Calculated properties

- ZrBr2Cl (Amm2): rev-vdW-DF2 cell volume per atom 29.2 Å^3/atom
- SrNiPdInSi (Pma2): MACE-MPA-0 (machine-learned potential) lowest Γ-point phonon frequency excluding acoustic modes (imaginary reported as negative) 38.91 1/cm
- PO2 (P21/c): HSE06+D3(BJ) computed bandgap 6.30 eV
- HfZrIr2Co2Cd2 (P-4m2): MACE-MPA-0 (machine-learned potential) E_f -0.30 eV atom⁻¹
- CuS2O7 (P-1), at 9 GPa: GAM maximum site-projected spin moment 0.640 μ_B
- Ti2S3 (R-3), +1.5% uniaxial strain along [11-20]: DFT (r2SCAN) cell volume per atom 17.8 Å^3/atom
- TiSn3S4Te4 (C2), +1.5% biaxial strain in the (100) plane: hybrid DFT (HSE06) computed bandgap 0.00 eV
- Fe5Si2Ge (I4/mmm): DFT-PBEsol lattice parameter along the a axis 5.568 Å, c 5.547 Å, crystallographic density D_x 7.880 g/cm^3, average distance from each atom to its closest neighbor 2.408 Å
- Mn3Fe2Pd2 (R3m), on the lattice of Mn3Fe2Co2: DFT (r2SCAN) N(E) within ~0.2 eV of E_F 1.279 states/eV per atom
- K5CuO2Te (P4/mmm): DFT-PBEsol elastic constant C33 51.24 GPa, elastic constant C44 7.68 GPa, Poisson's ratio (Hill) 0.301, longitudinal sound velocity v_l (polycrystalline) 3.812 km/s, transverse wave speed c_T in a polycrystalline solid 2.033 km/s, elastic Debye temperature θ_D 222.2 K
- Sc2OsPd (P4/mmm), on the lattice of Sc2OsNi: DFT-PBEsol N(E) within ~0.2 eV of E_F 0.280 states/eV per atom, G_Hill 81.32 GPa, VRH-averaged elastic modulus E 214.0 GPa, elastic constant C11 305.5 GPa, elastic constant C12 146.5 GPa, elastic constant C13 134.7 GPa
- GaHfZr2N4 (P2/m), on the lattice of ScHfZr2N4: DFT-PBEsol elastic Debye temperature θ_D 520.1 K